{"formula": "orthorhombic CHN", "xc": "r²SCAN+D3(BJ)", "E_form [eV atom⁻¹]": 0.28}